DFT results

compound	case	method	remark	¹¹⁵In NMR quadrupolar coupling parameter C_Q [MHz]	quadrupole asymmetry parameter η
amorphous InGaZnO4 cooled from the melt at 3 K/ps	In atom (neighbours O at 2.06, 2.10, 2.16, 2.28 and 2.29 Å; H at 1.95 Å; nearest metal Ga at 2.99 Å; 1.95 Å from the defect) at an O vacancy holding one H (charge +1; as H on metal; the missing O was bonded to 3 In and 1 Zn; nearest metals In at 2.1 Å, In at 2.1 Å, In at 2.5 Å, Zn at 2.7 Å and Ga at 3.1 Å)	LAK on r2SCAN geometries	such values missed their lab check, which had only other elements; a learned potential made the glass	-166	0.72